First-principles data

GeAsTe3 (P-31m) was studied in HSE06 with spin–orbit coupling, where its intrinsic Seebeck coefficient along the a axis at 300 K equals -626 uV/K, its intrinsic Seebeck coefficient along the a axis at 600 K equals -294 uV/K, its intrinsic Seebeck coefficient along the a axis at 900 K equals -179 uV/K, its intrinsic Seebeck coefficient along the c axis at 300 K equals -131 uV/K, its intrinsic Seebeck coefficient along the c axis at 600 K equals -76 uV/K and its intrinsic Seebeck coefficient along the c axis at 900 K equals -67 uV/K.